DFT results

Formula & Space group & Theory & 450 nm reflectance [%] & 550 nm reflectance [%] & 633 nm reflectance [%] & 650 nm reflectance [%] \\
\hline
SrNiRhAl$_5$ & Imm2 & r²SCAN & 48 & 51 & 57 & 59 \\
MoMn$_4$Ir & F-43m & r²SCAN & 61 & 63 & 64 & 64 \\
HfZn$_3$ & P6$_3$/mmc & r²SCAN & 51 & 54 & 57 & 57 \\
Y$_3$Ir$_3$Al & Cmcm & r²SCAN & 44 & 48 & 56 & 58 \\